When triclinic ZnInGaSe2S2 in #1 is calculated with r2SCAN (remark: signs depend on the cell's orientation), the piezoelectric coefficient e31 is -0.05 C/m², the piezoelectric coefficient e32 is 0.05 C/m², the piezoelectric coefficient e33 is 0.00 C/m², the piezoelectric coefficient e34 is 0.01 C/m², the piezoelectric coefficient e35 is -0.04 C/m² and the piezoelectric coefficient e36 is 0.21 C/m².
We ran r2SCAN on monoclinic Zn4V2O9 in #4 (remark: signs depend on the cell's orientation) and found that its piezoelectric coefficient e34 is 0.19 C/m² and its piezoelectric coefficient e36 is -0.24 C/m².
When monoclinic Bi14O16(SeO4)5 in #5 is calculated with r2SCAN (remark: signs depend on the cell's orientation), the piezoelectric coefficient e34 is -0.21 C/m² and the piezoelectric coefficient e36 is -0.05 C/m².
When half-Heusler YPdSb is calculated with r2SCAN (remark: signs depend on the cell's orientation), the piezoelectric coefficient e14 is 0.33 C/m².
When triclinic Sr2B2S5 in #1 is calculated with r²SCAN+rVV10 and r²SCAN (remark: signs depend on the cell's orientation), the piezoelectric coefficient e31 is 0.08 C/m², the piezoelectric coefficient e32 is -0.13 C/m², the piezoelectric coefficient e33 is -0.10 C/m², the piezoelectric coefficient e34 is 0.02 C/m², the piezoelectric coefficient e35 is -0.02 C/m² and the piezoelectric coefficient e36 is -0.07 C/m².
When monoclinic C5H11CoNO7S in #4 is calculated with r²SCAN+rVV10 and HSE06 (remark: signs depend on the cell's orientation), the piezoelectric coefficient e34 is 0.05 C/m² and the piezoelectric coefficient e36 is -0.04 C/m².
When triclinic Ca4Al3CrSiBO14 in #1 is calculated with r²SCAN+U and HSE06 (remark: signs depend on the cell's orientation), the piezoelectric coefficient e31 is -0.24 C/m², the piezoelectric coefficient e32 is 0.24 C/m², the piezoelectric coefficient e33 is -0.25 C/m², the piezoelectric coefficient e34 is 0.13 C/m², the piezoelectric coefficient e35 is -0.19 C/m² and the piezoelectric coefficient e36 is 0.29 C/m².
When tetragonal Ba2Ca2BiSbSe in #107 is calculated with r²SCAN+rVV10 and r²SCAN (remark: signs depend on the cell's orientation), the piezoelectric coefficient e15 is -0.04 C/m², the piezoelectric coefficient e31 is 0.02 C/m² and the piezoelectric coefficient e33 is -0.09 C/m².
When rhombohedral Sc2(SeO3)3·3H2O in #161 is calculated with r2SCAN (remark: signs depend on the cell's orientation), the piezoelectric coefficient e15 is 0.10 C/m², the piezoelectric coefficient e22 is -0.18 C/m², the piezoelectric coefficient e31 is 0.22 C/m² and the piezoelectric coefficient e33 is 0.71 C/m².
When triclinic SrAlSi5O2N7 in #1 is calculated with r2SCAN (remark: signs depend on the cell's orientation), the piezoelectric coefficient e21 is -1.05 C/m², the piezoelectric coefficient e22 is 1.05 C/m², the piezoelectric coefficient e23 is -0.24 C/m², the piezoelectric coefficient e24 is 1.53 C/m², the piezoelectric coefficient e25 is -0.12 C/m² and the piezoelectric coefficient e26 is 0.47 C/m².
When monoclinic SrTi2O5 in #5 is calculated with r2SCAN (remark: signs depend on the cell's orientation), the piezoelectric coefficient e34 is 0.51 C/m² and the piezoelectric coefficient e36 is 0.16 C/m².
When triclinic CuZn3InS5 in #1 is calculated with r2SCAN (remark: signs depend on the cell's orientation), the piezoelectric coefficient e11 is 0.24 C/m², the piezoelectric coefficient e12 is -0.18 C/m², the piezoelectric coefficient e13 is -0.17 C/m², the piezoelectric coefficient e14 is 0.00 C/m², the piezoelectric coefficient e15 is 0.01 C/m² and the piezoelectric coefficient e16 is 0.00 C/m².